With HSE06, we obtain for an O atom (bonded to 2 Hf at 2.08 to 2.22 Å and 1 Zr at 2.11 Å; 4.0 Å from the defect's centre; 4.6 Å into the orthorhombic Hf0.5Zr0.5O2 from the interface) at interstitial H (charge -1; 4.2 Å into the orthorhombic Hf0.5Zr0.5O2 from the interface) in a stack of Hf0.5Zr0.5O2 (orthorhombic, (100) orientation) on SiO2 (amorphous) (remark: one small model of the interface; the alloy is an ordered stand-in) an IAO-derived net atomic charge q(O) in the ground state of -0.81 e.